DFT results

Calculations on the (0001) surface of SnO2 (P3121) (6.3 Å film) with PET-MAD-S 1.6 (machine-learned potential) yield a specific surface energy of 0.9 J/m^2.
With PBE+rVV10L, we obtain for tetragonal cadmium indium gallium selenide CdInGaSe<sub>4</sub> (I-4, No. 82) a computed max. energy gap near E<sub>F</sub> of 1.058 eV and a computed HOMO-LUMO gap of 1.058 eV.
Calculations on triclinic ordered PdAs<sub>0.5</sub>P<sub>1.5</sub> (P1, No. 1) with DFT (PBEsol) yield a formation energy of -0.4 eV/atom.
Calculations on a neutral Si vacancy (site 4 of 5) in W4GeSi7 (Amm2) (24-atom cell) with r2SCAN meta-GGA yield an average outward relaxation of the first-neighbor shell around the defect of -0.030 Å and a maximum atomic displacement in the host lattice of 0.132 Å.
Calculations on an Ag<sub>Zn</sub> center (site 4 of 4) in monoclinic ordered Mg<sub>0.375</sub>Zn<sub>0.625</sub>O (Cm, No. 8) (sublattice concentration 1/10) with DFT (PBE) yield a computed max. energy gap near E<sub>F</sub> of 0.984 eV and a computed HOMO-LUMO gap of 0.000 eV.
Calculations on orthorhombic Ca<sub>6</sub>N<sub>2</sub>AsP (Pmn2<sub>1</sub>, No. 31) with DFT (PBEsol) yield a reciprocal of the direction-averaged inverse hole effective mass of 0.338 m_0 and an alloy formation enthalpy from the Pnma parent compounds Ca<sub>3</sub>NAs and Ca<sub>3</sub>NP of 2.144 meV per atom.
Calculations on the (100) surface of Ga2AlPAs2 (I-4m2) (7.9 Å film) with PET-OMat-S (machine-learned potential) yield a specific surface energy of 0.7 J/m^2.
Calculations on the (001) surface of Zr2Ag (I4/mmm) (6.0 Å film) with PET-MAD-S 1.6 (machine-learned potential) yield a specific surface energy of 2.5 J/m^2.
Calculations on a (0001)-cut slab of intermetallic Pt<sub>2</sub>Ni (~13 Å thick ({111} of the parent cubic lattice)) with DFT (PBEsol) yield an average DOS within approximately ±0.2 eV of the Fermi level of 1.506 states/eV per atom, a spin polarization around the Fermi energy of -57.21 % and a largest on-site spin moment of 0.901 μ_B.
Calculations on MoSn2S6 (R-3) with rev-vdW-DF2 yield an atomic volume of 22 A^3/atom.
With DFT-LDA, we obtain for a (0 0 1) slab of tetragonal ordered Ge<sub>0.5</sub>Si<sub>0.5</sub>O<sub>2</sub> (P-42<sub>1</sub>m, No. 113) (11.1 Å thick film) an IP of 6.6 eV.
Calculations on a (0 1 0) slab of orthorhombic platinum palladium silicide PtPdSi<sub>2</sub> (Pmc2<sub>1</sub>, No. 26) (18.0 Å thick film) with DFT (PBEsol) yield an electron work function of 4.8 eV.
With DFT (PBE), we obtain for a Ga<sub>Ge</sub> center (site 2 of 2) in monoclinic PtPdGeSi (Pm, No. 6) (dopant: Ga, 12.5%) an average DOS within approximately ±0.4 eV of the Fermi level of 0.272 states/eV per atom.
With DFT (PBEsol), we obtain for a Se<sub>I</sub> center in cubic Ca<sub>3</sub>PI<sub>3</sub> (I4<sub>1</sub>32, No. 214) (sublattice concentration 1/12) a net spin magnetization integrated over the cell of 0.969 μ_B and a largest on-site spin moment of 0.121 μ_B.
Calculations on a (11-20) slab of aluminum nitride AlN (9.3 Å thick film) with DFT (PBEsol) yield a computed minimum direct band gap of 2.991 eV. In the lab, bulk AlN (adamantine, P63mc) shows a band gap of 6.2 eV (300 K).
Calculations on a (001)-cut slab of zirconium carbide ZrC (roughly 9 Å in thickness, outermost Zr sites occupied by Ta) with DFT (PBE) yield an average DOS within approximately ±0.2 eV of the Fermi level of 0.198 states/eV per atom.